First-principles data

Sr₁₀FeRu₄O₂₀ (strontium iron ruthenium oxide) (space group I4/m), T = 300 K by r2SCAN+U => lattice thermal conductivity (a) 3.4 W/(m K), lattice thermal conductivity (b) 3.4 W/(m K), lattice thermal conductivity (c) 3.1 W/(m K)
PdSnSe₃ (palladium tin selenide) (space group C2/m), T = 300 K by r2SCAN+rVV10 => lattice thermal conductivity (a) 1.1 W/(m K), lattice thermal conductivity (b) 14 W/(m K), lattice thermal conductivity (c) 0.84 W/(m K)
BaPt2S3 (space group P41212), at 600 K by r2SCAN => lattice thermal conductivity 0.86 W/(m K), isotopically pure lattice thermal conductivity 0.87 W/(m K), lattice thermal conductivity in 100 nm grains 0.78 W/(m K), lattice thermal diffusivity 0.51 mm²/s, isochoric heat capacity 1.68 MJ/(m³ K), heat capacity weighted anharmonic linewidth percent of frequency 6.4
Li3BP2O8 (space group P-1), at 600 K by r2SCAN => lattice thermal conductivity 2.3 W/(m K), isotopically pure lattice thermal conductivity 2.3 W/(m K), lattice thermal conductivity in 100 nm grains 2.2 W/(m K), lattice thermal diffusivity 0.65 mm²/s, isochoric heat capacity 3.51 MJ/(m³ K), heat capacity weighted anharmonic linewidth percent of frequency 7.7
defect chalcopyrite zinc indium selenide, T = 300 K by r2SCAN+rVV10 => lattice thermal conductivity 4.9 W/(m K), isotopically pure lattice thermal conductivity 4.9 W/(m K), lattice thermal conductivity in 100 nm grains 2.8 W/(m K), lattice thermal diffusivity 3.3 mm²/s, isochoric heat capacity 1.48 MJ/(m³ K), heat capacity weighted anharmonic linewidth percent of frequency 0.88
lanthanum tantalate (LaTaO₄) (space group P2/c), T = 300 K by r2SCAN => lattice thermal conductivity (a) 6.5 W/(m K), lattice thermal conductivity (b) 4.9 W/(m K), lattice thermal conductivity (c) 6.7 W/(m K)
CaCuF₄ (calcium copper fluoride) (space group I4/mcm), T = 300 K by r2SCAN => lattice thermal conductivity (a) 5.0 W/(m K), lattice thermal conductivity (b) 5.0 W/(m K), lattice thermal conductivity (c) 5.4 W/(m K)
Sr3CaMnO6 (space group R-3c), at 600 K by r2SCAN+U => lattice thermal conductivity (a) 2.9 W/(m K), lattice thermal conductivity (b) 2.9 W/(m K), lattice thermal conductivity (c) 4.4 W/(m K)